Ca₃As₄ (Fdd2, orthorhombic); r2SCAN+rVV10; mean on-site force constant Φ_ii of Ca: 73 N/m; mean on-site force constant Φ_ii of As: 101 N/m
ZnCoON (P4/nmm); r2SCAN; mean on-site force constant Φ_ii of Zn: 145 N/m; mean on-site force constant Φ_ii of Co: 279 N/m; mean on-site force constant Φ_ii of O: 169 N/m; mean on-site force constant Φ_ii of N: 219 N/m
Y₃FrF₁₀ (Fm3̄m, cubic); r2SCAN; mean on-site force constant Φ_ii of Fr: 83 N/m; mean on-site force constant Φ_ii of Y: 245 N/m; mean on-site force constant Φ_ii of F: 96 N/m
ordered GeSe₀.₅S₁.₅ (Cm, monoclinic); r2SCAN+rVV10; mean on-site force constant Φ_ii of Ge: 262 N/m; mean on-site force constant Φ_ii of Se: 136 N/m; mean on-site force constant Φ_ii of S: 150 N/m
MgTiWP₃O₁₂ (Cc, monoclinic); r2SCAN+U; mean on-site force constant Φ_ii of Mg: 98 N/m; mean on-site force constant Φ_ii of Ti: 315 N/m; mean on-site force constant Φ_ii of W: 525 N/m; mean on-site force constant Φ_ii of P: 1003 N/m; mean on-site force constant Φ_ii of O: 353 N/m
AgSiBO4 (I-4); r2SCAN; mean on-site force constant Φ_ii of Ag: 76 N/m; mean on-site force constant Φ_ii of Si: 721 N/m; mean on-site force constant Φ_ii of B: 446 N/m; mean on-site force constant Φ_ii of O: 372 N/m
GaCo₄CuS₈ (F4̄3m, cubic); r2SCAN; mean on-site force constant Φ_ii of Cu: 80 N/m; mean on-site force constant Φ_ii of Co: 265 N/m; mean on-site force constant Φ_ii of Ga: 174 N/m; mean on-site force constant Φ_ii of S: 196 N/m
Lu2Cu(SO4)2(TeO3)2 (P-1); r2SCAN; mean on-site force constant Φ_ii of Lu: 234 N/m; mean on-site force constant Φ_ii of Cu: 214 N/m; mean on-site force constant Φ_ii of Te: 464 N/m; mean on-site force constant Φ_ii of S: 1232 N/m; mean on-site force constant Φ_ii of O: 306 N/m
MgSiP₂ (Pna2₁, orthorhombic); r2SCAN; mean on-site force constant Φ_ii of Mg: 101 N/m; mean on-site force constant Φ_ii of Si: 240 N/m; mean on-site force constant Φ_ii of P: 188 N/m
Sr4PtTi3O12 (P4/m); r2SCAN; mean on-site force constant Φ_ii of Sr: 102 N/m; mean on-site force constant Φ_ii of Pt: 677 N/m; mean on-site force constant Φ_ii of Ti: 315 N/m; mean on-site force constant Φ_ii of O: 191 N/m
Sn₂Rb₂O₃ (R3̄m, rhombohedral); r2SCAN; mean on-site force constant Φ_ii of Rb: 36 N/m; mean on-site force constant Φ_ii of Sn: 245 N/m; mean on-site force constant Φ_ii of O: 142 N/m
YGe (Pnma); r2SCAN; mean on-site force constant Φ_ii of Y: 118 N/m; mean on-site force constant Φ_ii of Ge: 104 N/m
Sr5Ga2F16 (Ccce); r2SCAN; mean on-site force constant Φ_ii of Sr: 121 N/m; mean on-site force constant Φ_ii of Ga: 397 N/m; mean on-site force constant Φ_ii of F: 108 N/m
Cu₃YS₃ (R3̄, rhombohedral); r2SCAN; mean on-site force constant Φ_ii of Y: 128 N/m; mean on-site force constant Φ_ii of Cu: 50 N/m; mean on-site force constant Φ_ii of S: 133 N/m
In₂CuAgS₄ (I4̄, tetragonal); r2SCAN; mean on-site force constant Φ_ii of Ag: 47 N/m; mean on-site force constant Φ_ii of Cu: 53 N/m; mean on-site force constant Φ_ii of In: 151 N/m; mean on-site force constant Φ_ii of S: 134 N/m
Bi₆TeO₁₂ (R3̄, rhombohedral); r2SCAN+rVV10; mean on-site force constant Φ_ii of Bi: 203 N/m; mean on-site force constant Φ_ii of Te: 626 N/m; mean on-site force constant Φ_ii of O: 151 N/m
Bi₂Sr₂O₂S₃ (C2/m, monoclinic); r2SCAN; mean on-site force constant Φ_ii of Sr: 94 N/m; mean on-site force constant Φ_ii of Bi: 166 N/m; mean on-site force constant Φ_ii of O: 157 N/m; mean on-site force constant Φ_ii of S: 66 N/m
NiLaP (P6₃/mmc, hexagonal); r2SCAN; mean on-site force constant Φ_ii of La: 101 N/m; mean on-site force constant Φ_ii of Ni: 88 N/m; mean on-site force constant Φ_ii of P: 127 N/m
Al₅Co₆Fe (Cmmm, orthorhombic); r2SCAN; mean on-site force constant Φ_ii of Fe: 194 N/m; mean on-site force constant Φ_ii of Co: 187 N/m; mean on-site force constant Φ_ii of Al: 179 N/m
18H-SiC (P3m1); r2SCAN; mean on-site force constant Φ_ii of Si: 420 N/m; mean on-site force constant Φ_ii of C: 406 N/m
CdS (P6₃mc, hexagonal); r2SCAN+rVV10; mean on-site force constant Φ_ii of Cd: 98 N/m; mean on-site force constant Φ_ii of S: 129 N/m
GeSi₂As₃ (C2/m, monoclinic); r2SCAN+rVV10; mean on-site force constant Φ_ii of Ge: 193 N/m; mean on-site force constant Φ_ii of Si: 219 N/m; mean on-site force constant Φ_ii of As: 161 N/m
RbHB₂P₂O₉ (P2₁/c, monoclinic); r2SCAN; mean on-site force constant Φ_ii of Rb: 23 N/m; mean on-site force constant Φ_ii of H: 135 N/m; mean on-site force constant Φ_ii of B: 499 N/m; mean on-site force constant Φ_ii of P: 1072 N/m; mean on-site force constant Φ_ii of O: 424 N/m
Ba₂NO₆H₃ (P6̄2m, hexagonal); r2SCAN; mean on-site force constant Φ_ii of Ba: 106 N/m; mean on-site force constant Φ_ii of N: 921 N/m; mean on-site force constant Φ_ii of H: 279 N/m; mean on-site force constant Φ_ii of O: 342 N/m
ZnH₂Cl₂ (P4₂/mmc, tetragonal); r2SCAN+rVV10 (remark: At 298 K the displacement of H is too large for harmonic theory to hold); mean on-site force constant Φ_ii of Zn: 125 N/m; mean on-site force constant Φ_ii of H: 194 N/m; mean on-site force constant Φ_ii of Cl: 92 N/m
K2NaInCl6 (P21/c); r2SCAN+rVV10; mean on-site force constant Φ_ii of K: 29 N/m; mean on-site force constant Φ_ii of Na: 39 N/m; mean on-site force constant Φ_ii of In: 169 N/m; mean on-site force constant Φ_ii of Cl: 59 N/m
GaAsO₄ (C222₁, orthorhombic); r2SCAN; mean on-site force constant Φ_ii of Ga: 380 N/m; mean on-site force constant Φ_ii of As: 818 N/m; mean on-site force constant Φ_ii of O: 307 N/m
BaN₂H₆Br₂ (R3̄m, rhombohedral); r2SCAN+rVV10; mean on-site force constant Φ_ii of Ba: 62 N/m; mean on-site force constant Φ_ii of N: 768 N/m; mean on-site force constant Φ_ii of H: 268 N/m; mean on-site force constant Φ_ii of Br: 40 N/m
In₂SrBa₂O₆ (I4/mmm, tetragonal); r2SCAN; mean on-site force constant Φ_ii of Ba: 92 N/m; mean on-site force constant Φ_ii of Sr: 112 N/m; mean on-site force constant Φ_ii of In: 297 N/m; mean on-site force constant Φ_ii of O: 131 N/m
CuOHF (P2₁/c, monoclinic); r2SCAN+rVV10; mean on-site force constant Φ_ii of Cu: 230 N/m; mean on-site force constant Φ_ii of O: 405 N/m; mean on-site force constant Φ_ii of H: 229 N/m; mean on-site force constant Φ_ii of F: 89 N/m
spinel Co₃O₄; r2SCAN+U; mean on-site force constant Φ_ii of Co: 410 N/m; mean on-site force constant Φ_ii of O: 287 N/m
C₄H₄Li₂O₆ (C222₁, orthorhombic); r2SCAN+rVV10; mean on-site force constant Φ_ii of Li: 85 N/m; mean on-site force constant Φ_ii of H: 232 N/m; mean on-site force constant Φ_ii of C: 824 N/m; mean on-site force constant Φ_ii of O: 449 N/m